Calculated properties

| Formula | Space group | System | Method | Remark | Result |
|---|---|---|---|---|---|
| perovskite-type SrTiO$_3$/LaAlO$_3$ superlattice with (001) interfaces | - | 1 and 1 cation planes in turn, stress-free, space group P4bm, pseudocubic axes a ≤ b | LDA | the same calculation in PBEsol on the r2SCAN+rVV10 structure missed its lab check | optical permittivity along a 5.40; optical permittivity along b 5.40; optical permittivity along c 5.24 |
| isolated neutral Zn–W atom pair | - | lowest electronic state found, classical scattering by the repulsive part of the potential, by centre-of-mass energy | scalar-relativistic LDA | not checked against measurements | momentum-transfer cross section (at 100 eV) 4.33 Å²; momentum-transfer cross section (at 300 eV) 2.79 Å²; momentum-transfer cross section (at 1000 eV) 1.60 Å²; momentum-transfer cross section (at 3000 eV) 0.908 Å² |
| gas-phase dissociation GaCl2(dmae) → GaCl(dmae) + Cl | - | dmae: 2-dimethylaminoethoxo | ωB97M-V//ωB97X-D3(BJ) | not checked against measurements | bond dissociation energy at 0 K 4.56 eV |
| amorphous InGaZnO$_4$ with a low mass density of 4.75 g cm⁻³ | - | In atom (bonded to 5 O; 3.77 Å from the defect) at interstitial H (charge -1; as H on metal; nearest metals Zn at 1.6 Å, Zn at 1.7 Å, Ga at 3.7 Å, In at 3.8 Å and Zn at 3.9 Å) | r²SCAN | such values missed their lab check, which had only other elements; a learned potential made the glass; usually not the lowest form at this charge; includes a lasting rearrangement of the glass; the sign means little, as η is near 1 | quadrupole coupling C_Q of ¹¹⁵In -262 MHz; field-gradient asymmetry η 0.93 |
| gaseous NiO | - | name: nickel monoxide | ωB97M-V//ωB97X-D3(BJ) | - | Ni 3d share of the orbital emptied by vertical ionization 57 %; Ni 4s share of the orbital emptied by vertical ionization 30 %; O 2p share of the orbital emptied by vertical ionization 11 %; root-mean-square radius of the orbital emptied by vertical ionization 1.1 Å |
| dissociative electron capture by LaBr$_2$(NH$_2$) in the gas phase giving LaBr$_2$ + NH$_2$⁻ | - | - | PBE0-D3(BJ)//ωB97X-D3(BJ) | not checked against measurements | thermochemical threshold energy at 0 K 3.59 eV |
| trimethylsilylated α-cristobalite SiO$_2$(101) (2.4 OSiMe3/nm², 2.4 OH/nm²) | - | surface Si atom (bonded to O and 2 C, and to O of the adsorbate; 1.2 Å below the adsorbate-free surface's top heavy atom) beside reacted O3 (turned into CH3O3 (with CH3 from the slab, on Si)), coverage 0.61 per nm² | PBEsol ΔSCF on r²SCAN+rVV10 geometries | its lab check passed, but had no case like this; one of several forms of this termination; other products may be lower | core-level Si 2p3/2 binding energy (from the vacuum level of the adsorbate-free surface, calibrated to one measured line) 106.38 eV; core-level Si 2p3/2 binding-energy shift (relative to the substrate's own line) -1.21 eV |
| gas-phase ion-pair formation e⁻ + SiPhF3 → SiF3⁻ + Ph⁺ + e⁻ | - | - | ωB97M-V//ωB97X-D3(BJ) | not checked against measurements | thermochemical threshold energy at 0 K 10.31 eV |
| gas-phase dissociative ionization e⁻ + InCpMe → InCp + CH3⁺ + 2 e⁻ | - | - | CCSD(T)//ωB97X-D3(BJ) | not checked against measurements | thermochemical threshold energy at 0 K 9.95 eV |
| Cu substituting for one Si atom in the top layer of the Co/Si-terminated CoSi$_2$(110) surface | - | - | BEEF-vdW on rescaled rev-vdW-DF2 geometries | the same calculation in rev-vdW-DF2 missed its lab check on pure metals | substitution energy (Cu taken from solid Cu, Si returned to solid Si) 0.75 eV; segregation energy (from the like site 3.8 Å deep, negative if this site is favored) -0.62 eV |
| Hf-substituted tetragonal MoSi$_2$(112) (Si-terminated, one Si → Hf, site depth 2.5 Å) | - | - | BEEF-vdW on rescaled rev-vdW-DF2 geometries | the same calculation in rev-vdW-DF2 missed its lab check on pure metals | substitution energy (Hf taken from solid Hf, Si returned to solid Si) 0.94 eV; segregation energy (from the like site 4.4 Å deep, negative if this site is favored) -0.23 eV |
| surface decomposition of SiCl$_2$* to SiCl* + Cl* on the Si termination of NbSi$_2$(10-12) | - | - | rev-vdW-DF2 | this method missed its lab check | activation barrier from the adsorbed reactant 0.21 eV; energy of the transition state relative to the gas-phase reactant -1.84 eV |
| isolated neutral H–Au atom pair | - | lowest electronic state found, spin-unrestricted | scalar-relativistic r²SCAN | - | net number of unpaired spins (0.3 Å apart) 0.00; net number of unpaired spins (0.35 Å apart) 0.00; net number of unpaired spins (0.4 Å apart) 0.00; net number of unpaired spins (0.45 Å apart) 0.00; net number of unpaired spins (0.5 Å apart) 0.00; net number of unpaired spins (0.6 Å apart) 0.00 |
| hydrogenated amorphous silicon carbonitride (SiCN:H) with 39% H (modelled as Si36N22C28H54) | - | reaction Si-CH3 + H2O → Si-OH + CH4 of one molecule with one Si-CH3 bond, at one 1.87 Å bond picked as typical, with the attacked Si bonded to 1 H and 3 C, and the leaving C to 3 H and 1 Si at angles of 105°, 113° and 114° to the bond | rev-vdW-DF2 on r²SCAN+rVV10 geometries | barely checked against measurements; the glass is a bond-switching model; probably about 0.2 eV too low, to judge by coupled cluster on molecules | transition-state energy (relative to the free gas and the empty glass) 1.95 eV; activation barrier (from the molecule's lowest state beside the bond) 2.36 eV |
| tin at the coincidence interface joining the (111) face of copper to the tantalum-terminated (0001) face of trigonal Ta$_2$N | - | one solute atom per 0.72 nm², matched at 13:9 surface cells, rotated by 13.9°, Ta2N strained by -1.2% and -1.2% | RPBE | the same calculation in r2SCAN missed its lab check; an idealized interface, with no sites tried inside the Ta2N; the conductor would break within itself first | Rice-Wang change in the work of separation per solute atom (negative if embrittling) (solute on the Cu fracture surface) -0.85 eV |
| anatase cell of 16 TiO$_2$ units with Be occupying 1 of the Ti sites and 1 of the interstitial sites | - | lowest arrangement found, stress-free, space group P1 | r²SCAN+rVV10 | not checked against measurements | theoretical band gap 2.6 eV |
| IrAl | #221 | N atoms dispersed at random in the lattice interstices, 6.1 per 100 lattice sites, begun on the site that a DFT search chose, atoms at rest, averaged over directions | LDA + Kubo-Greenwood on PBEsol geometries | not checked against measurements; spin-orbit coupling, which is left out, would probably raise it; the interstitials may not be on their most stable site; another site could change it twofold or more; many interstitials left their starting site; a cell changed shape, which a film might not allow; not fully relaxed | residual resistivity 101 μΩ cm; residual resistivity per defect concentration 16 μΩ cm per % of sites |
| gaseous IrFCl2⁺ | - | doublet, cation of: dichlorofluoroiridium | ωB97X-D3(BJ) | a ground state's spin is unsure | harmonic wavenumber (mode 1 of 6 in ascending order) 100 cm-1; harmonic wavenumber (mode 2 of 6 in ascending order) 117 cm-1; harmonic wavenumber (mode 3 of 6 in ascending order) 157 cm-1; harmonic wavenumber (mode 4 of 6 in ascending order) 488 cm-1; harmonic wavenumber (mode 5 of 6 in ascending order) 496 cm-1; harmonic wavenumber (mode 6 of 6 in ascending order) 770 cm-1 |
| Si(100)-(2×1):H with one H per dimer atom | - | etch step (*O)(*Si)(*SiH)SiF + HF(g) + H2O(g) → (*Si)(*SiH)SiF2···*OH + H2O(g) (HF adding across the Si-O back bond, with H2O as the proton's relay; O inserted in one of its back bonds), 1.18 nm² cell | rev-vdW-DF2//r²SCAN+rVV10 | not checked against measurements; a better way to the gas may need less | desorption energy of the gaseous product 0.73 eV |
| gas-phase dissociative ionization e⁻ + NiF(acac) → Ni(acac) + F⁺ + 2 e⁻ | - | acac: acetylacetonato | B2GP-PLYP-D3(BJ)//ωB97X-D3(BJ) | not checked against measurements | thermochemical threshold energy at 0 K 21.55 eV |
| monoclinic zirconia | - | O interstitial, charge -1, spin 1/2, about C1 symmetry | PBEsol on HSE06 geometries | this charge is never the stable one | net spin on all the O atoms 1.03 electrons; net spin on all the Zr atoms -0.03 electrons |
| gaseous SiF2(NHMe) | - | name: difluoro(methylamido)silicon | ωB97M-V without VV10//ωB97X-D3(BJ) | not checked against measurements | mean static electronic polarizability 7.56 Å³ |
| a-InGaZnO (In:Ga:Zn = 1:3:6) | - | In atom (bonded to 5 O; 2.65 Å from the defect) at interstitial H (charge +1; as a hydroxyl; nearest metals Ga at 2.4 Å, In at 2.6 Å, In at 2.6 Å, Zn at 2.7 Å and Zn at 2.9 Å) | LAK on r²SCAN geometries | such values missed their lab check, which had only other elements; a learned potential made the glass | quadrupole coupling C_Q of ¹¹⁵In 249 MHz |
| gaseous RuCl3⁻ | - | quintet, anion of: ruthenium trichloride | ωB97X-D3(BJ) | - | Ru-Cl distance (center to ligand) 2.343 Å; Cl-Ru-Cl angle 120 degrees |